Simulation summary

formula  case  functional  remark  result
SiMe2Cl2 adsorbed on bare α-Al2O3(0001)  intact molecule, surface coverage 0.73 nm^-2  r²SCAN+rVV10  at best metastable, as a reacted form is lower in r2SCAN+rVV10  minimum Cl-Al distance between adsorbate Cl and surface Al 2.38 Å; largest change in silicon-chlorine bond length on adsorption 0.091 Å; largest change in silicon-carbon bond length on adsorption -0.015 Å
iPrOH adsorbed on amorphous HfO2 with 6.7 OH per nm²  intact molecule, surface coverage 0.84 nm^-2  r²SCAN+rVV10  not checked against measurements; one small patch, and a learned potential made the glass  binding energy to the surface (negative if bound) -1.25 eV
2×1-reconstructed Ge(100) with both atoms of each dimer terminated by one H apiece  reaction Ge-H* + SiH3Cl → Ge-Cl* + SiH4, 10 Pa gas pressure, 1.28 nm² cell  transition-state theory on HSE06-D3(BJ)//r²SCAN+rVV10  r2SCAN+rVV10 missed its lab check on sticking probabilities; a lower path may exist  log10 of the net rate per site in s⁻¹ at 150 °C, ignoring competing reactions -13.6; log10 of the net rate per site in s⁻¹ at 250 °C, ignoring competing reactions -10.7; log10 of the net rate per site in s⁻¹ at 350 °C, ignoring competing reactions -8.7; log10 of the net rate per site in s⁻¹ at 450 °C, ignoring competing reactions -7.2
transfer of one H atom from adsorbed cyclo[CCHCHCHCH] to the surface, giving cyclo[CCCHCHCH]*, on the silicon-terminated (10-12) facet of TaSi2  -  harmonic transition-state theory on r²SCAN+rVV10//rev-vdW-DF2  the same calculation in rev-vdW-DF2 missed its lab check on barriers; the surface itself rearranges  log10 of the reverse reaction rate per site in s⁻¹ at unit coverages and 300 °C 1.8
Au5 cluster on freestanding monolayer MoS2 with one in 16 top S atoms missing  most stable structure located, not reacted with the substrate  r²SCAN+rVV10  this method missed its lab check  energy per metal atom referenced to the bulk phase of the metal 1.02 eV; cohesive energy per atom of the adsorbed cluster, including its bonding to the surface, vs. free atoms (positive = bound) 2.80 eV
OH-terminated α-quartz SiO2(0001) (9.7 geminal silanols/nm²)  etch step (*O)2Si(OH)2 + HI(g) → (*O)2SiI(OH) + H2O(g) (HI replacing OH), 1.44 nm² supercell  r²SCAN+rVV10  the saddle covers only a later part of the step  interatomic Si-I distance in the activated complex (bond made by the reaction) 2.57 Å; interatomic O-H distance in the activated complex (bond made by the reaction) 0.97 Å; r(I-H) at the TS, bond broken 2.63 Å; r(Si-O) at the TS, bond broken 2.41 Å; lower bound on ν‡, the imaginary frequency at the saddle point 75 cm-1
a-InGaZnO4 cooled at a rate of 270 × 10¹² K/s  Ga atom (bonded to 4 O; 3.61 Å from the defect) at interstitial H (charge -1; as H on metal; nearest metals Ga at 1.7 Å, In at 2.3 Å, Ga at 2.5 Å, Ga at 2.6 Å and Zn at 3.1 Å)  HSE06 on r²SCAN geometries  such values missed their lab check; a learned potential made the glass; usually not the lowest form at this charge  nuclear quadrupole coupling constant C_Q of ⁷¹Ga 10.8 MHz
Cl/Si(001)-(2×1)  reaction SiH3(g) + Cl* → SiH3Cl(g) (abstraction by a radical) at a surface Ge atom next to Ge, 2.36 nm² supercell  HSE06-D3(BJ)//r²SCAN+rVV10 with a CCSD(T) cluster correction  not checked against measurements  pre-reaction adsorption energy, negative when bound -0.13 eV; reaction energy ΔE, separated reactants → separated products -1.08 eV; reaction energy from separated reactants to adsorbed products, before desorption -1.38 eV; energy cost of desorbing the gaseous product from the surface 0.30 eV
Er-doped zinc-blende GaN (16.7% of cations replaced)  zero stress, one Ga40Er8N48 special quasirandom structure (SQS)  PBEsol  not checked against measurements  energy difference from the wurtzite phase, E − E_wurtzite 39.5 meV per formula unit
the gas-phase reaction Sn(NEt2)4 → SnH(NEt2)3 + EtN=CHMe  -  r²SCAN-D4//PBE0-D3(BJ)  not checked against measurements  298 K reaction enthalpy 74.1 kJ/mol
dissociative (e,2e) reaction of gas-phase GaH2Cl leading to neutral GaHCl and the H⁺ ion  -  B2GP-PLYP-D3(BJ)//ωB97X-D3(BJ)  not checked against measurements  reaction threshold energy from thermochemistry at 0 K 16.83 eV
bare Co(0001)  surface Co atom (bonded to H and 9 Co; level with the adsorbate-free surface's top heavy atom; one of 3 alike) beside reacted HCl (split into Cl (on Co) and H (on Co)), coverage 1.19 per nm²  r²SCAN+rVV10  other products may be lower  d(Co–H) 1.73 Å; min. Co-Co bond distance 2.41 Å; largest bond length d(Co–Co) 2.49 Å
bare CoSi2(111), ending in a Si-Co-Si trilayer  Cl atom (bonded to Si and Co of the surface) of reacted SiMeCl3 (split into CH3Cl2Si (on Co and Si) and Cl (on Co and Si)), coverage 0.91 per nm²  PBEsol ΔSCF on r²SCAN+rVV10 geometries  not checked against measurements; other products may be lower  core-level Cl 2p3/2 binding-energy shift (relative to Cl bonded to Si in gaseous SiMeCl3, after adding the adsorbate-free surface's work function) -2.13 eV
SiCl3OC(CH3)(CHC(CH3)(O))* → SiCl2OC(CH3)(CHC(CH3)(O))* + Cl* on the Si-terminated PtSi(011) surface (b < a < c)  -  harmonic transition-state theory on optB88-vdW//rev-vdW-DF2  the same calculation in rev-vdW-DF2 missed its lab check on barriers; a lower, chelated state may have been missed  log10 of the forward rate coefficient in s⁻¹ at 200 °C 3.0; log10 of the forward rate coefficient in s⁻¹ at 300 °C 4.7; log10 of the forward rate coefficient in s⁻¹ at 400 °C 5.8
atomic H on the stepped Mo(321) surface  the most weakly bound atom of an adsorbed layer of 10.8 H atoms/nm² (6 per cell), with the others left on the surface, most stable site  rev-vdW-DF2  -  z(H) − z(top atoms of clean surface) 0.04 Å; H–Mo NN distance 1.93 Å; shortest distance from this hydrogen atom to another hydrogen atom of the layer 2.73 Å; Bader charge on H -0.42 e
the reaction PH* → H* + P* on Ru/Si-terminated CsCl-type RuSi(110)  -  harmonic transition-state theory on optB88-vdW//rev-vdW-DF2  the same calculation in rev-vdW-DF2 missed its lab check on barriers  log10 of the forward rate coefficient in s⁻¹ at 200 °C 13.0; log10 of the forward rate coefficient in s⁻¹ at 300 °C 13.1; log10 of the forward rate coefficient in s⁻¹ at 400 °C 13.1; log10 of the reverse reaction rate per site in s⁻¹ at unit coverages and 300 °C 11.4